Relaxed structures from a DFT study of the gas-phase silylation Ru(C2H5)Cp(CO)2 + SiH2Cl2 → Ru(SiHCl2)Cp(CO)2 + C2H6

They can include metastable forms and fragments. Learned potentials proposed many of the starting structures.

A free molecule (7 C, 2 Cl, 6 H, 2 O, 1 Ru and 1 Si atoms, singlet), relaxed in ωB97X-D3(BJ):
19
pbc="F F F"
Ru 0.438 0.235 -0.297
C -0.978 -0.597 1.224
H -1.944 -1.024 0.957
C -0.724 0.773 1.529
H -1.468 1.568 1.548
C 0.672 0.902 1.853
H 1.177 1.822 2.144
C 1.274 -0.373 1.717
H 2.324 -0.608 1.886
C 0.257 -1.305 1.307
H 0.391 -2.371 1.128
C 0.543 1.876 -1.197
O 0.593 2.89 -1.726
C 1.669 -0.565 -1.464
O 2.421 -1.076 -2.158
Cl -2.98 0.604 -1.479
Si -1.167 -0.335 -1.861
H -0.907 -0.049 -3.291
Cl -1.591 -2.368 -1.821
